Computed values

With r2SCAN+D3(BJ)-ATM, we obtain for V2Mo2O11 (R-3m) (-0.5% uniaxial strain along [0001]) a computed band gap of 0.9 eV.

With DFT (PBE), we obtain for HfTiGeSi3 (C2) (-0.8% biaxial strain parallel to (010)) a density of states within about 0.2 eV of the Fermi level of 0.339 states/eV per atom, an energy relative to the unstrained cell of 2.603 meV/atom and a mean in-plane stress, positive in tension of -3.254 GPa.